Simulation summary

Q: What does DFT-PBEsol give for a rutile-based superlattice of TiO2 and GeO2 layered parallel to the (100) plane (2 and 1 cation planes in turn, stress-free, space group Pnnm, the ideal rutile cell's axes) (remark: the same calculation in r2SCAN+rVV10 missed its lab check; undoped rutile TiO2 comes out much too soft)?
A: The ω_soft (E ∥ a) is 234 cm^-1, the wavenumber of the soft transverse optical phonon polarised along b is 160 cm^-1, the wavenumber of the soft transverse optical phonon polarised along c is 102 cm^-1, the fractional soft-mode contribution to ε_ion along a is 0.76, the relative weight of the soft mode in the phonon part of the permittivity (E ∥ b) is 0.13 and the proportion of the ionic dielectric response along c arising from the soft phonon is 0.80.

Q: What does DFT (LDA) give for TiO2 in the anatase structure with Ti-site substitution of 1 Si per 8 f.u. ((101) film at +2% biaxial strain, space group Cm, the ideal anatase cell's axes) (remark: the same calculation in r2SCAN+rVV10 missed its lab check; r2SCAN+rVV10 missed a lab check of how strain shifts anatase's soft mode)?
A: The ω_soft (E ∥ a) is 288 cm^-1, the wavenumber of the soft transverse optical phonon polarised along b is 151 cm^-1, the wavenumber of the soft transverse optical phonon polarised along c is 233 cm^-1, the fractional soft-mode contribution to ε_ion along a is 0.24, the relative weight of the soft mode in the phonon part of the permittivity (E ∥ b) is 0.14 and the proportion of the ionic dielectric response along c arising from the soft phonon is 0.10.